Q: What does DFT (PBEsol) give for NiPt2PdGe2 (space group P3m1) (uniaxial [1-100] strain of +3%)?
A: The electronic density of states near the Fermi level (within about 0.2 eV) is 0.419 states/eV per atom, the strain energy is 5.320 meV atom⁻¹ and the σ_uniaxial (tensile > 0) is 3.782 GPa.

Task: estimate the optB86b-vdW result for AsSb2S4 (space group R-3m).
Answer: electronic density of states near the Fermi level (within about 0.2 eV) 0.350 states/eV per atom

Q: What does rVV10+SOC give for A-Ce2O3?
A: The electronic density of states near the Fermi level (within about 0.2 eV) is 1.658 states/eV per atom, the largest on-site spin moment is 0.863 Bohr magnetons and the largest orbital moment magnitude on any atom is 0.544 Bohr magnetons.

Task: estimate the DFT (PBEsol) result for FePd (space group Pm-3m) (remark: not the ground state).
Answer: electronic density of states near the Fermi level (within about 0.2 eV) 1.442 states/eV per atom, mean magnitude of the group velocity on the Fermi surface 2.745 10⁵ m/s, spin polarisation in the vicinity of the Fermi level -85.51 %, stiffness matrix element C11 126.2 GPa, stiffness matrix element C12 213.9 GPa and stiffness matrix element C44 86.06 GPa

Q: What does BEEF-vdW give for Bi2NiCoIn2 (space group R3m) (in the unit cell of In2CoNiSb2)?
A: The electronic density of states near the Fermi level (within about 0.2 eV) is 0.483 states/eV per atom.

Q: What does WC give for NbHfPb2O6 (space group Fm-3m)?
A: The electronic density of states near the Fermi level (within about 0.2 eV) is 0.427 states/eV per atom.

Task: estimate the r2SCAN+rVV10 result for Al3NiLuLa2Ge2 (space group Amm2).
Answer: electronic density of states near the Fermi level (within about 0.2 eV) 0.459 states/eV per atom

Task: estimate the optPBE-vdW result for Ta4TiAl3 (space group Fmmm).
Answer: electronic density of states near the Fermi level (within about 0.2 eV) 0.903 states/eV per atom

Q: What does rSCAN give for L12 Pd3V ((001) in-plane biaxial strain of +1%, no out-of-plane cell relaxation) (remark: doubtful: the cells may be in different spin or electronic states, so their differences needn't come from the stated change)?
A: The electronic density of states near the Fermi level (within about 0.2 eV) is 1.243 states/eV per atom, the mean magnitude of the group velocity on the Fermi surface is 2.308 10⁵ m/s, the spin polarisation in the vicinity of the Fermi level is 77.53 % and the largest on-site spin moment is 1.718 Bohr magnetons.

Q: What does DFT (PBEsol) give for Si3C2 (space group I-4m2)?
A: The electronic density of states near the Fermi level (within about 0.2 eV) is 0.410 states/eV per atom.

Task: estimate the OFR2 result for Tl2CuCl2Br2 (space group I4/mmm).
Answer: electronic density of states near the Fermi level (within about 0.2 eV) 0.491 states/eV per atom

Q: What does DFT (PBEsol) give for Al4Ni2IrRu (space group Pmm2)?
A: The electronic density of states near the Fermi level (within about 0.2 eV) is 0.438 states/eV per atom.

Q: What does DFT (PBEsol) give for CoTaBaO6 (space group P312) (in the unit cell of BaTaRhO6)?
A: The electronic density of states near the Fermi level (within about 0.2 eV) is 0.472 states/eV per atom, the spin polarisation in the vicinity of the Fermi level is -99.86 % and the largest on-site spin moment is 1.258 Bohr magnetons.

Task: estimate the AM05 result for LuHfNi2Ga4 (space group Amm2).
Answer: electronic density of states near the Fermi level (within about 0.2 eV) 0.241 states/eV per atom

Task: estimate the r2SCAN+SOC result for SnNi6Sr2 (space group C2/m) (uniaxial [100] strain of -1%).
Answer: electronic density of states near the Fermi level (within about 0.2 eV) 0.840 states/eV per atom

Q: What does HSE06 hybrid DFT give for Zn2RhY3 (space group P4/mmm) (remark: doubtful)?
A: The electronic density of states near the Fermi level (within about 0.2 eV) is 0.464 states/eV per atom.

Q: What does DFT-LDA give for GaNi5Se2 (space group I4/mmm) ((001) plane strained biaxially by -1%)?
A: The electronic density of states near the Fermi level (within about 0.2 eV) is 0.526 states/eV per atom.

Task: estimate the BLYP result for ZnFe5 (space group Cmmm).
Answer: electronic density of states near the Fermi level (within about 0.2 eV) 0.859 states/eV per atom, spin polarisation in the vicinity of the Fermi level -10.01 % and largest on-site spin moment 2.250 Bohr magnetons

Q: What does rVV10 give for CsCl-type FeCo?
A: The electronic density of states near the Fermi level (within about 0.2 eV) is 0.819 states/eV per atom, the mean magnitude of the group velocity on the Fermi surface is 3.673 10⁵ m/s, the spin polarisation in the vicinity of the Fermi level is -61.02 %, the largest on-site spin moment is 2.784 Bohr magnetons, the MCA energy (positive for easy-axis anisotropy) is 0.000 meV atom⁻¹ and the Ku is 0.000 MJ/m³.
In experiments on it, the ordered moment is 2.9 μB (for Fe, ordered alloy, neutron diffraction and magnetometer). In experiments on Fe0.5Co0.5 (alloy), the magnetic anisotropy constant is -0.0068 MJ/m³ (293 K, K1).

Q: What does SCAN give for GaNiO3 (space group P63/mmc)?
A: The electronic density of states near the Fermi level (within about 0.2 eV) is 0.253 states/eV per atom, the spin polarisation in the vicinity of the Fermi level is 100 % and the largest on-site spin moment is 1.103 Bohr magnetons.

Task: estimate the r2SCAN meta-GGA result for CdSc2CSn (space group P4/mmm).
Answer: electronic density of states near the Fermi level (within about 0.2 eV) 0.232 states/eV per atom, VRH shear modulus G 64.35 GPa, modulus of elasticity (Hill average) 158.3 GPa, stiffness matrix element C11 199.6 GPa, stiffness matrix element C12 45.13 GPa and stiffness matrix element C13 55.03 GPa

Task: estimate the rVV10 result for Sn3Te4 (space group R-3m).
Answer: electronic density of states near the Fermi level (within about 0.2 eV) 0.349 states/eV per atom

Q: What does HSE06 hybrid DFT give for Ni5Ti (space group Cmmm) ((001) plane strained biaxially by +0.75%)?
A: The electronic density of states near the Fermi level (within about 0.2 eV) is 0.470 states/eV per atom, the strain energy is 1.095 meV atom⁻¹ and the average in-plane stress (σxx + σyy)/2 (tensile > 0) is 1.942 GPa.

Q: What does DFT (PBEsol) give for In2Au2Co (space group P-3m1)?
A: The electronic density of states near the Fermi level (within about 0.2 eV) is 1.050 states/eV per atom, the spin polarisation in the vicinity of the Fermi level is -71.76 % and the largest on-site spin moment is 1.558 Bohr magnetons.